Compound; Space group; Case; Method; Remark; Core-level W 4f binding-energy shift (relative to W on Hf's site at charge +2) [eV]
HfZrO4 (HZO); Pc; W-vacancy pair (W(Hf)–V(Zr)), polar orthorhombic phase, Hf and Zr in alternate (001) planes, charge 0, atom: W with 7 O at 1.77 to 2.21 Å, part of the defect; PBEsol ΔSCF on r²SCAN geometries; such values missed their lab check, which had only other elements; -0.45